compound & symmetry & system & functional & remark & result \\
\hline
diffusion of the pair of substitutional S and a vacancy on Ni sites in bulk NiAl & - & - & rev-vdW-DF2 & the same calculation in r2SCAN missed its lab check & activation energy for migration 2.52 eV \\
amorphous indium gallium zinc oxide with an atomic ratio of In:Ga:Zn = 4:1:1 & - & O atom (bonded to 3 In; 2.88 Å from the defect) at an O vacancy with one H 2.5 Å away (charge -1; as H on metal; the missing O was bonded to 4 In; the metals nearest to the vacant site are In at 1.9 Å, In at 2.0 Å, In at 2.0 Å, In at 2.4 Å and In at 3.7 Å) & r²SCAN & such values missed their lab check; a learned potential made the glass; the structure isn't a minimum in HSE06; it may ionize in a larger cell; metals trap two of the electrons, and in HSE06 such forms are almost never as stable as charge +1; includes a lasting rearrangement of the glass & nuclear quadrupole coupling constant C_Q of ¹⁷O 5.51 MHz; asymmetry parameter η of the electric field gradient tensor 0.28 \\
C at a Si site of the coincidence interface joining the (110) face of tetragonal MoSi$_2$ to the (0001) face of β-Si$_3$N$_4$ & - & substituting for Si on the interface plane, one solute atom per 0.53 nm², matched at 3:1 surface cells, rotated by 29.9°, Si3N4 strained by 3.1% and 2.8% & r²SCAN & not checked against measurements; an idealized interface, with no sites tried inside the Si3N4; the solute relaxes over 1 Å off that site & segregation energy relative to a substitutional site in bulk MoSi$_2$ (negative = favorable segregation) -1.42 eV \\
gaseous ScCl2(NEt2) & - & name: dichloro(diethylamido)scandium & ωB97M-V//ωB97X-D3(BJ) & not checked against measurements & first vertical ionization energy 8.37 eV; adiabatic ionization energy 7.82 eV; electron affinity (vertical) 0.28 eV; adiabatic electron affinity EA_ad 1.12 eV; vertical electron detachment energy of the anion 1.37 eV \\
Si(100)(2×1) with two Cl atoms per dimer (one on each Si) & - & etch step Cl2(g) → Cl (held as an anion, near the surface but with no covalent bond to it) + Cl (on the site's neighbour Si and the site's own Si), with the surface's Si-Si (the named bond) parted (the first reaction of Cl2 near the Si-Si back bond of (*Ge)(*Si)SiCl2; once the site has reacted with 1 Cl2; Ge in place of one of the site's Si neighbours), 1.18 nm² slab model & HSE06-D3(BJ)//r2SCAN+rVV10 & r2SCAN+rVV10 missed its lab check on barriers; another bond may react more easily; includes the strain of a crowded layer & E$_{act}$ (adsorbed reactants → TS) 0.96 eV; saddle-point energy relative to the separated-reactant asymptote 0.75 eV; reverse activation barrier 0.27 eV; overall energy barrier (largest rise from any state to a later one) 0.96 eV \\
surface reaction HCOOH* → HCO* + OH* on the (111) facet of Rh precovered with 1.3 acac nm⁻² & - & 1.57 nm² cell, acac: acetylacetonate & RPBE//rev-vdW-DF2 & not checked against measurements & Δ$_r$E for separately adsorbed species 0.16 eV \\
Ag (silver) & Fm$\bar{3}$m, no. 225 & Ru diffusing by the vacancy mechanism, replacing silver, with a silver-site vacancy as its partner & optB86b-vdW on r2SCAN geometries & - & magnetic moment of Ru in the lowest-energy state 0 μB \\
a free-standing (211) film of 5 cation layers cut from antipolar orthorhombic (Pbca) Hf0.5Zr0.5O2 & - & indexed on a 10.0 × 5.2 × 5.1 Å cell, Hf and Zr in alternate planes, at -1.5% biaxial strain, bare & r2SCAN+rVV10 & not checked against measurements; the k-mesh can miss a band edge & EA (bulk band edge, higher-vacuum-level surface) 3.12 eV; electron affinity from the bulk CBM at the surface with the lower vacuum level 3.06 eV \\